DFT results

Q: What does r2SCAN give for N on Si's site near the interface of SiO2 on Si(001) (2.9 Å into the Si from interface 2, at a site bonded to 4 Si) (remark: one site in one model; one charge is only metastable; the same calculation in HSE06 missed its lab check)?
A: The trap energy ET − EV for the +1/0 transition, referenced to the Si valence band is -0.07 eV.

Task: estimate the r2SCAN result for interstitial O in the Si2N2O/Si(001) interface region (depth of 2.6 Å in amorphous Si2N2O from interface 2, 3 Si neighbor(s) in charge state 0, 3 Si neighbor(s) in charge state -2) (remark: one site in one model; one charge is only metastable; the same calculation in HSE06 missed its lab check).
Answer: trap energy ET − EV for the 0/-2 transition, referenced to the Si valence band 1.44 eV

Task: estimate the HISS result for a missing Si atom close to the Al2O3/Si(001) heterointerface (3.0 Å into the Si from interface 2, the lower (001) face of Si against Al2O3, at a site bonded to 4 Si) (remark: one site in one model; a broken-symmetry spin state; the same calculation in HSE06 missed its lab check).
Answer: trap energy ET − EV for the 0/-1 transition, referenced to the Si valence band 0.99 eV

Q: What does HSE06 give for boron on the silicon site near the Si4O5N2/silicon(001) interface (1.1 Å from interface 1 on the Si side) (remark: one site in one model; this method missed its lab check)?
A: The trap energy ET − EV for the +1/-1 transition, referenced to the Si valence band is 0.62 eV.

Task: estimate the HISS result for B replacing one Si atom near the interface of the HfO2/Si(001) stack after H addition (8.6 Å below the upper HfO2/Si(001) interface (interface 1), in the Si) (remark: one site in one model; one charge is only metastable; the passivant doesn't stay bonded at the defect; the same calculation in HSE06 missed its lab check).
Answer: trap energy ET − EV for the -1/-2 transition, referenced to the Si valence band 1.91 eV

Task: estimate the HSE06 result for an O vacancy near the interface of ZrO2/SiO2 on Si(001) (2.7 Å into the amorphous SiO2 from interface 3, the second interface of SiO2 with ZrO2, at a site bonded to 1 Si + 1 Zr) (remark: one site in one model; includes a wider rearrangement of the stack; this method missed its lab check).
Answer: trap energy ET − EV for the +2/+1 transition, referenced to the Si valence band 0.37 eV, (+2/+1) charge transition level below the CBM of Si 0.76 eV, (+2/+1) charge transition level above the VBM of amorphous ZrO2 3.67 eV, thermodynamic transition level (+2/+1), energy below the conduction band minimum of amorphous ZrO2 1.40 eV, (+2/+1) charge transition level above the VBM of amorphous SiO2 4.18 eV and thermodynamic transition level (+2/+1), energy below the conduction band minimum of amorphous SiO2 3.29 eV

Q: What does r2SCAN give for (Si2O)≡Si• + S near the interface of HfO2/SiO2 on Si(001) (0.6 Å below the upper SiO2/Si(001) interface (interface 1), in the Si) (remark: one site in one model; one charge is only metastable; a lower structure may be missing; the passivant also bonds to other atoms; a nearby site is lower; a lower state of another sort isn't counted; its rebonding leaves an atom further out short of a bond; the same calculation in HSE06 missed its lab check)?
A: The trap energy ET − EV for the +1/0 transition, referenced to the Si valence band is -0.75 eV.

Q: What does r2SCAN give for a missing Si atom close to the Si3N4/Si(001) heterointerface (3.8 Å into the Si from interface 1, at a site bonded to 4 Si) (remark: one site in one model; one charge is only metastable; includes a wider rearrangement of the stack; the same calculation in HSE06 missed its lab check)?
A: The trap energy ET − EV for the +2/+1 transition, referenced to the Si valence band is -0.04 eV.

Task: estimate the r2SCAN result for interstitial O near the interface of Hf0.5Zr0.5O2/SiO2 on Si(001) (0.7 Å into the amorphous SiO2 from interface 2, the first interface of SiO2 with Hf0.5Zr0.5O2, bonded to 1 Hf + 2 Zr at charge 0, bonded to 1 Hf + 2 Si at charge -2) (remark: one site in one model; one charge is only metastable; its depth differs with its charge; the same calculation in HSE06 missed its lab check).
Answer: trap energy ET − EV for the -1/-2 transition, referenced to the Si valence band -3.04 eV

Q: What does HSE06 give for a near-interface V_Si under pseudomorphic Ge on the (001) face of Si (0.7 Å from interface 1 into the Si, bonds to 2 Ge and 2 Si) (remark: one site in one model; one charge is only metastable; a nearby site is lower; a lower state of another sort isn't counted; this method missed its lab check)?
A: The trap energy ET − EV for the -1/-2 transition, referenced to the Si valence band is 1.13 eV and the (-1/-2) charge transition level below the CBM of Si is -0.01 eV.